First-principles data

MnMoO4 (space group I41/a) was studied in r2SCAN, where its density equals 5.26 g/cm^3, its E_compound − E_competing phases equals 52 meV atom⁻¹ and its crystal binding energy relative to isolated atoms equals 5.48 eV/atom. Measurements on MnMoO4 (monoclinic, C2/m) find a density of 4.05 g/cm³ (298 K).
RbGaSnTe4 (space group I222) was studied in r2SCAN+rVV10, where its density equals 4.82 g/cm^3, its E_compound − E_competing phases equals 10 meV atom⁻¹ and its crystal binding energy relative to isolated atoms equals 3.04 eV/atom.
Cs2TiSb2S6 (space group P-3) was studied in r2SCAN+rVV10, where its density equals 3.94 g/cm^3, its E_compound − E_competing phases equals 19 meV atom⁻¹ and its crystal binding energy relative to isolated atoms equals 3.82 eV/atom.
Within PBEsol, Sr3Ag2H9 (space group P-3m1) is found to have a density of 4.80 g/cm^3 and a N(EF) of 0.21 per eV per atom.
Hf2CuAl3 (space group R-3m) was studied in r2SCAN, where its density equals 8.46 g/cm^3, its E_compound − E_competing phases equals -44 meV atom⁻¹, its crystal binding energy relative to isolated atoms equals 5.07 eV/atom and its N(EF) equals 0.58 per eV per atom.
Within r2SCAN, BaFeCl5 (space group C2/c) is found to have a density of 3.42 g/cm^3, an E_compound − E_competing phases of 72 meV atom⁻¹ and a crystal binding energy relative to isolated atoms of 3.71 eV/atom.
SrNi(CN)2 (space group R-3m) was studied in r2SCAN, where its density equals 2.75 g/cm^3, its E_compound − E_competing phases equals 401 meV atom⁻¹ and its crystal binding energy relative to isolated atoms equals 5.46 eV/atom.
Within r2SCAN+rVV10, TlAgHg2S4 (space group I-4) is found to have a density of 6.87 g/cm^3, a crystal binding energy relative to isolated atoms of 2.61 eV/atom and a N(EF) of 0.005 per eV per atom.
Within r2SCAN, CsSn (space group C2/c) is found to have a density of 4.23 g/cm^3, an E_compound − E_competing phases of 7 meV atom⁻¹ and a crystal binding energy relative to isolated atoms of 2.38 eV/atom.
CsAuF6 (space group R-3) was studied in r2SCAN+rVV10, where its density equals 5.49 g/cm^3, its E_compound − E_competing phases equals -155 meV atom⁻¹ and its crystal binding energy relative to isolated atoms equals 2.99 eV/atom.
Cs3Cr2H3F6 (space group R3m) was studied in r2SCAN+rVV10, where its density equals 4.12 g/cm^3, its E_compound − E_competing phases equals 42 meV atom⁻¹ and its crystal binding energy relative to isolated atoms equals 3.81 eV/atom.
Li2NiGe (space group P63/mmc) was studied in r2SCAN, where its density equals 4.09 g/cm^3, its E_compound − E_competing phases equals 115 meV atom⁻¹, its crystal binding energy relative to isolated atoms equals 3.18 eV/atom and its N(EF) equals 0.58 per eV per atom.
Within r2SCAN, LiCo2S2 (space group P-4m2) is found to have a density of 3.85 g/cm^3, a crystal binding energy relative to isolated atoms of 4.04 eV/atom and a N(EF) of 0.37 per eV per atom.
PbFe2O4 (space group R3) was studied in r2SCAN+U, where its density equals 5.23 g/cm^3 and its E_compound − E_competing phases equals 84 meV atom⁻¹.
NaAlGeO4 (space group Pnma) was studied in r2SCAN, where its density equals 4.71 g/cm^3, its E_compound − E_competing phases equals 53 meV atom⁻¹ and its crystal binding energy relative to isolated atoms equals 5.23 eV/atom.
Li2ScPS (space group P-3m1) was studied in r2SCAN, where its density equals 2.40 g/cm^3 and its crystal binding energy relative to isolated atoms equals 4.18 eV/atom.
Mg3Zr (space group Pm-3m) was studied in r2SCAN, where its density equals 3.08 g/cm^3, its crystal binding energy relative to isolated atoms equals 2.68 eV/atom and its N(EF) equals 0.71 per eV per atom.
Within LDA, ScTa3C4 (space group Pm-3m) is found to have a density of 12.16 g/cm^3 and a N(EF) of 0.26 per eV per atom.
Na2BaGe4 (space group P1) was studied in r2SCAN, where its density equals 3.80 g/cm^3 and its crystal binding energy relative to isolated atoms equals 3.12 eV/atom.
Within LDA, K3Hg2Bi3 (space group Cmcm) is found to have a density of 7.40 g/cm^3 and a N(EF) of 0.043 per eV per atom.
Within PBE, RbVF3 (space group P63/mmc) is found to have a density of 3.75 g/cm^3 and a crystal binding energy relative to isolated atoms of 4.53 eV/atom.
Within r2SCAN, TiCrSn (space group I4mm) is found to have a density of 6.82 g/cm^3, an E_compound − E_competing phases of 206 meV atom⁻¹, a crystal binding energy relative to isolated atoms of 3.85 eV/atom and a N(EF) of 1.09 per eV per atom.
Y4NiMn3O12 (space group P-1) was studied in r2SCAN+U, where its density equals 5.77 g/cm^3 and its E_compound − E_competing phases equals 5 meV atom⁻¹.
ScVO3 (space group Pnma) was studied in r2SCAN, where its density equals 4.66 g/cm^3, its E_compound − E_competing phases equals 39 meV atom⁻¹ and its crystal binding energy relative to isolated atoms equals 6.66 eV/atom.
Within r2SCAN+rVV10, rhombohedral LaFeO3 is found to have a density of 6.73 g/cm^3 and a crystal binding energy relative to isolated atoms of 6.39 eV/atom. Measurements on LaFeO3 (orthorhombic, Pnma) find a density of 6.63 g/cm³.
ordered Zr0.5Ti0.5Te2 (space group P2/m) was studied in r2SCAN+D4, where its density equals 6.08 g/cm^3, its E_compound − E_competing phases equals 15 meV atom⁻¹ and its N(EF) equals 0.32 per eV per atom.
CsSrSb (space group P4/nmm) was studied in r2SCAN+rVV10, where its density equals 4.02 g/cm^3 and its crystal binding energy relative to isolated atoms equals 2.84 eV/atom.
Mn2Tl15S3 (space group R-3m) was studied in r2SCAN+rVV10, where its density equals 10.23 g/cm^3, its E_compound − E_competing phases equals 32 meV atom⁻¹, its crystal binding energy relative to isolated atoms equals 2.82 eV/atom and its N(EF) equals 0.41 per eV per atom.
Ir2Si (space group Fm-3m) was studied in r2SCAN, where its density equals 15.52 g/cm^3, its E_compound − E_competing phases equals 31 meV atom⁻¹, its crystal binding energy relative to isolated atoms equals 6.84 eV/atom and its N(EF) equals 0.78 per eV per atom. In the lab, Ir2Si (Pnma) shows a density of 17.066 g/cm³ (X-ray).
Within rev-vdW-DF2, TiCl3 (space group P-1) is found to have a density of 2.84 g/cm^3 and an E_compound − E_competing phases of -57 meV atom⁻¹. In experiments on TiCl3 (hexagonal), the density is 2.64 g/cm³ (298 K).
Within r2SCAN, LiYbInPb (space group Pmmm) (spin-unpolarized) is found to have a density of 8.43 g/cm^3, a crystal binding energy relative to isolated atoms of 2.68 eV/atom and a N(EF) of 0.36 per eV per atom.
ScTa4C3F (space group P-3m1) was studied in r2SCAN+D4, where its density equals 11.80 g/cm^3 and its N(EF) equals 0.19 per eV per atom.